1. cubic Y2O3 in Ia-3, Hf on Y's site next to N on O's site, charge -1, spin 1/2, on the Y site with 6 O at a mean 2.28 Å, about C1 symmetry, nucleus: N with 1 Hf at 2.03 Å and 3 Y at 2.31 to 2.34 Å, part of the defect, 5.4 Å from the atom with the most spin: HSE06 hybrid DFT principal component of A(¹⁴N) with the smallest absolute value 0.12 MHz, intermediate-magnitude principal value of the ¹⁴N hyperfine tensor 0.14 MHz, principal ¹⁴N hyperfine coupling constant of largest magnitude 0.22 MHz, core polarisation term of the ¹⁴N isotropic HFCC 0.02 MHz
2. w-aluminum nitride, C-Ge pair (C<sub>N</sub>–Ge<sub>Al</sub>), charge -1, spin 1/2, about Cs symmetry, nucleus: N with 3 Al at 1.86 to 1.87 Å and 1 Ge at 2.05 Å, 2.05 Å from the atom with the most spin: HSE06 hybrid DFT (remark: this charge is never the stable one) principal component of A(¹⁴N) with the smallest absolute value 58.9 MHz, intermediate-magnitude principal value of the ¹⁴N hyperfine tensor 59.2 MHz, principal ¹⁴N hyperfine coupling constant of largest magnitude 75.0 MHz, core polarisation term of the ¹⁴N isotropic HFCC -4.23 MHz
3. beta-silicon nitride in P6<sub>3</sub>/m, Hg replacing Si (Hg<sub>Si</sub>), charge -3, spin 1/2, about Cs symmetry, nucleus: N with 2 Si at 1.65 Å and 1 Hg at 2.21 Å, 2.21 Å from the atom with the most spin: HSE06 hybrid DFT (remark: this charge is never the stable one) principal component of A(¹⁴N) with the smallest absolute value 12.3 MHz, intermediate-magnitude principal value of the ¹⁴N hyperfine tensor 12.5 MHz, principal ¹⁴N hyperfine coupling constant of largest magnitude 35.7 MHz, core polarisation term of the ¹⁴N isotropic HFCC -7.70 MHz
4. rutile SnO2 in P42/mnm, N on O's site next to Zn on Sn's site, charge -2, spin 1/2, about C2v symmetry, nucleus: N with 1 Zn at 2.06 Å and 2 Sn at 2.08 Å, part of the defect and with the most spin: HSE06 hybrid DFT principal component of A(¹⁴N) with the smallest absolute value -13.8 MHz, intermediate-magnitude principal value of the ¹⁴N hyperfine tensor -14.9 MHz, principal ¹⁴N hyperfine coupling constant of largest magnitude 109 MHz, core polarisation term of the ¹⁴N isotropic HFCC -42.8 MHz
5. c-boron nitride, C-vacancy pair (C<sub>N</sub>–V<sub>B</sub>), charge 0, spin 1, about C3v symmetry, nucleus: N with 4 B at 1.56 to 1.58 Å, 2.46 Å from the atom with the most spin, mean of 6 alike: HSE06 hybrid DFT principal component of A(¹⁴N) with the smallest absolute value 1.94 MHz, intermediate-magnitude principal value of the ¹⁴N hyperfine tensor 1.96 MHz, principal ¹⁴N hyperfine coupling constant of largest magnitude 5.57 MHz, core polarisation term of the ¹⁴N isotropic HFCC -1.09 MHz
6. 3C-SiC in F-43m, B on C's site next to N on C's site, 3C polytype, charge +1, spin 1/2, about Cs symmetry, nucleus: N with 4 Si at 1.88 to 1.92 Å, part of the defect, 3.11 Å from the atom with the most spin: HSE06 hybrid DFT principal component of A(¹⁴N) with the smallest absolute value -0.46 MHz, intermediate-magnitude principal value of the ¹⁴N hyperfine tensor -0.59 MHz, principal ¹⁴N hyperfine coupling constant of largest magnitude -0.66 MHz, core polarisation term of the ¹⁴N isotropic HFCC 0.06 MHz
7. quartz-type germanium dioxide, N-Y pair (N<sub>O</sub>–Y<sub>Ge</sub>), charge 0, spin 1, about C1 symmetry, nucleus: N with 1 Ge at 1.87 Å and 1 Y at 2.56 Å, part of the defect and with the most spin: HSE06 hybrid DFT principal component of A(¹⁴N) with the smallest absolute value -27.5 MHz, intermediate-magnitude principal value of the ¹⁴N hyperfine tensor 38.7 MHz, principal ¹⁴N hyperfine coupling constant of largest magnitude 39.3 MHz, core polarisation term of the ¹⁴N isotropic HFCC -45.0 MHz
8. hexagonal gallium nitride, Li-Mn pair (Li<sub>Ga</sub>–Mn<sub>Ga</sub>), charge +1, spin 1/2, about Cs symmetry, nucleus: N with 3 Ga at 1.94 Å, 5.13 Å from the atom with the most spin: HSE06 hybrid DFT (remark: the ground state is unsure; may not be the lowest state of this charge; may be spin-contaminated) principal component of A(¹⁴N) with the smallest absolute value 7.86 MHz, intermediate-magnitude principal value of the ¹⁴N hyperfine tensor 7.91 MHz, principal ¹⁴N hyperfine coupling constant of largest magnitude -101 MHz, core polarisation term of the ¹⁴N isotropic HFCC 36.9 MHz
9. monoclinic hafnium oxide, In-N pair (In<sub>Hf</sub>–N<sub>O</sub>), charge -1, spin 1/2, on the O site with 3 Hf at a mean 2.08 Å, about C1 symmetry, nucleus: N with 2 Hf at 2.10 to 2.16 Å and 1 In at 2.11 Å, part of the defect and with the most spin: HSE06 hybrid DFT (remark: this charge is never the stable one) principal component of A(¹⁴N) with the smallest absolute value -17.2 MHz, intermediate-magnitude principal value of the ¹⁴N hyperfine tensor -17.9 MHz, principal ¹⁴N hyperfine coupling constant of largest magnitude 95.7 MHz, core polarisation term of the ¹⁴N isotropic HFCC -38.2 MHz
10. MgO in Fm-3m, N on O's site next to Na on Mg's site, charge +1, spin 1/2, about Cs symmetry, nucleus: N with 1 O at 1.46 Å, 4 Mg at 1.96 to 2.38 Å and 1 Na at 2.70 Å, part of the defect and with the most spin: HSE06 hybrid DFT (remark: this charge is never the stable one) principal component of A(¹⁴N) with the smallest absolute value -16.3 MHz, intermediate-magnitude principal value of the ¹⁴N hyperfine tensor -16.9 MHz, principal ¹⁴N hyperfine coupling constant of largest magnitude 98.9 MHz, core polarisation term of the ¹⁴N isotropic HFCC -37.9 MHz
11. anatase titanium dioxide in I4<sub>1</sub>/amd, F-N pair (F<sub>O</sub>–N<sub>O</sub>), charge +1, spin 1/2, about Cs symmetry, nucleus: N with 3 Ti at 2.00 to 2.05 Å, part of the defect and with the most spin: HSE06 hybrid DFT (remark: this charge is never the stable one) principal component of A(¹⁴N) with the smallest absolute value -15.4 MHz, intermediate-magnitude principal value of the ¹⁴N hyperfine tensor -15.6 MHz, principal ¹⁴N hyperfine coupling constant of largest magnitude 94.4 MHz, core polarisation term of the ¹⁴N isotropic HFCC -38.8 MHz
12. monoclinic zirconia in P2<sub>1</sub>/c, Hf-N pair (Hf<sub>Zr</sub>–N<sub>O</sub>), charge +2, spin 1/2, on the O site with 3 Zr at a mean 2.09 Å, about C1 symmetry, nucleus: N with 1 O at 1.38 Å, 1 Zr at 2.16 Å and 1 Hf at 2.24 Å, part of the defect and with the most spin: HSE06 hybrid DFT principal component of A(¹⁴N) with the smallest absolute value -5.62 MHz, intermediate-magnitude principal value of the ¹⁴N hyperfine tensor -8.37 MHz, principal ¹⁴N hyperfine coupling constant of largest magnitude 113 MHz, core polarisation term of the ¹⁴N isotropic HFCC -39.9 MHz